Calculated properties

LAK with a full core hole on r2SCAN geometries predicts that an O atom (of a hydroxyl; neighbours Zn at 1.93 Å (which has 4 O), In at 2.08 Å (6 O); H at 0.986 Å; 0.99 Å from the defect) at interstitial H (charge +1; as a hydroxyl; nearest metals Zn at 2.5 Å, In at 2.6 Å, Ga at 3.0 Å, In at 3.0 Å and In at 3.2 Å) in a-InGaZnO<sub>4</sub> (1 eV broadening, energies calibrated against the measured ZnO peak) (remark: such values missed their lab check; a learned potential made the glass; includes a lasting rearrangement of the glass) has a leading-edge position of the O K-edge XAS at σ<sub>abs</sub> = 0.25 Mb of 533.29 eV, a center of gravity of the O K-edge absorption from 528 to 548 eV of 539.44 eV and a X-ray energy at which the O K-edge absorption has its only peak of 538.9 eV.

rev-vdW-DF2 predicts that the band of the bend of SiH bonded to two Cl and Ge (the higher in wavenumber of 2 such; one mode per cell) at the reacting site after the step SiH2Cl2(g) → SiHCl2* + H* (at two bonded surface atoms (bare Ge and bare Ge)) on otherwise H-terminated Si(110) (in-plane cell area of 1.3 nm²) (remark: the product may have lower forms) has a band position (harmonic approximation) of 753 1/cm.

RPBE//r2SCAN+rVV10 gives the reaction 1/2 Br2(g) → Br(surface) on initially clean Cu(110) after adsorption of 2.8 Br atoms per nm² (surface area of 0.72 nm² per cell) (remark: r2SCAN+rVV10 missed its lab check) an integral reaction energy at this coverage, averaged from zero coverage of -1.63 eV and a mean differential reaction energy over the coverage step from 1.4 per nm² to this coverage of -1.63 eV.

ωB97M-V//ωB97X-D3(BJ) predicts that bond scission in a free Ni(CO)<sub>3</sub>(PH<sub>3</sub>) molecule to form Ni(CO)<sub>3</sub> and PH<sub>3</sub> (remark: not checked against measurements) has an energy required to break the bond at T = 0 K of 0.86 eV.

r2SCAN+rVV10 predicts that Lu-substituted GaN in the layered hexagonal phase, kept flat, with Lu at 8.33% cation-site occupancy (fully relaxed Ga<sub>44</sub>Lu<sub>4</sub>N<sub>48</sub> supercell, one special quasi-random structure) has a V per cation of 22.84 Å³ and a c/a of 1.396.

r2SCAN+rVV10 gives cluster of 6 Bi atoms on Mo(110) (energetically preferred 3D or upright adsorption geometry) a shortest Bi-Bi distance in the cluster of 2.84 Å, a shortest distance to a surface Mo atom of 2.76 Å, a cluster net charge from Bader analysis of -0.84 e, a sum of the Hirshfeld spin moments of the cluster atoms of 0.0 μB and a binding energy of the cluster to the surface, relative to the free cluster in the same frozen geometry (positive if bound) of 12.59 eV.

r²SCAN gives an O atom (bonded to 1 Ga and 2 Zn; 2.50 Å from the defect) at an O vacancy holding two H (charge 0; as two H on metals; the missing O was bonded to 1 In, 2 Ga and 1 Zn; nearest metals Ga at 1.8 Å, Ga at 2.1 Å, In at 2.1 Å, Zn at 2.6 Å and Zn at 3.6 Å) in a-In–Ga–Zn–O with cation ratio In:Ga:Zn = 1:2:1 (remark: such values missed their lab check; a learned potential made the glass) a ¹⁷O C_Q of 4.38 MHz and an EFG asymmetry parameter η of 0.23.

ωB97M-V//r2SCAN+rVV10 gives the reaction Mn(NH3)2* + 2 Cl* → Mn vacancy + MnCl2(NH3)2(g) at a top Mn atom (originally bonded to 5 Cl) on MnCl2(10-14) (1.58 nm² cell) (remark: not checked against measurements) a desorption energy of the volatile etch product of 2.81 eV.